compound, symmetry, method, r2SCAN contrast between electron and hole directions
Te2ICl, C2/m, "derived from a calculation of effective masses (r2SCAN on HSE06+D3's structure, without spin-orbit coupling)", 26.6